Simulation summary

TiWO5 [Amm2], under biaxial strain of +2.4% in the (001) plane by PET-OMat-S (machine-learned potential) -> E_strain 22.49 meV/atom, average of the two in-plane principal stresses (tension taken as positive) 10.63 GPa
InGa2AlO6 [R3], -2% [11-20] uniaxial strain by MACE-MPA-0+D3(BJ) (machine-learned potential) -> E_strain 3.372 meV/atom, σ (uniaxial, tension positive) -5.229 GPa
LaSi2NbO8 [I-4m2], under biaxial strain of +1.5% in the (001) plane by DFT-PBE -> E_strain 4.122 meV/atom, average of the two in-plane principal stresses (tension taken as positive) 3.814 GPa
ordered Si0.5Ge0.5 [P3m1], under biaxial strain of +3% in the (0001) plane, other dimensions fixed by DFT-PBEsol -> E_strain 23.47 meV/atom, average of the two in-plane principal stresses (tension taken as positive) 5.439 GPa
HfZrTi2Si2Ge2 [Pm], under biaxial strain of -3% in the (100) plane by MACE-MPA-0 (machine-learned potential) -> E_strain 25.28 meV/atom, average of the two in-plane principal stresses (tension taken as positive) -8.269 GPa
Co4N [Pm-3m], +2.4% uniaxial strain along [111], other dimensions held by DFT-PBEsol (remark: doubtful) -> E_strain 6.229 meV/atom
tetragonal perovskite BaTiO3, under biaxial strain of +0.8% in the (110) plane by DFT (LDA) -> E_strain 1.577 meV/atom, average of the two in-plane principal stresses (tension taken as positive) 2.498 GPa
Ca2MgPbGe2 [P-4m2], under biaxial strain of +2.4% in the (110) plane by DFT-PBE -> E_strain 7.892 meV/atom, average of the two in-plane principal stresses (tension taken as positive) 1.757 GPa
ZrTiSi2 [P21/m], -4.5% biaxial strain in the (100) plane by PET-OMat-S (machine-learned potential) -> E_strain 68.02 meV/atom, average of the two in-plane principal stresses (tension taken as positive) -15.71 GPa
4H-SiC [P63mc], +1% [11-20] uniaxial strain by GFN1-xTB (tight binding) -> E_strain 1.225 meV/atom, σ (uniaxial, tension positive) 3.469 GPa
Hg3ZnCdSeTe4 [Cm], +1.6% biaxial strain in the (010) plane by AM05 -> E_strain 3.772 meV/atom, average of the two in-plane principal stresses (tension taken as positive) 1.155 GPa
LuAgS2 [I41/amd], under biaxial strain of +1.6% in the (100) plane by PET-OMat-S (machine-learned potential) -> E_strain 2.715 meV/atom, average of the two in-plane principal stresses (tension taken as positive) 1.458 GPa
MgZn2O3 [Imm2], +2.4% [001] uniaxial strain by rigid-ion Morse (force field) -> E_strain 0.917 meV/atom, σ (uniaxial, tension positive) 1.124 GPa
TaTiN2 [Imm2], under biaxial strain of +2% in the (010) plane by PET-OMat-S (machine-learned potential) -> E_strain 16.63 meV/atom, average of the two in-plane principal stresses (tension taken as positive) 12.47 GPa
Mg2Cd2SeTe3 [Cm], +1.6% uniaxial strain along [001] by DFT (r2SCAN) -> E_strain 0.959 meV/atom, σ (uniaxial, tension positive) 0.629 GPa
ordered Ge0.75Si0.25 [C2/m], +3% [001] uniaxial strain by GFN1-xTB (tight binding) -> E_strain 6.342 meV/atom, σ (uniaxial, tension positive) 2.801 GPa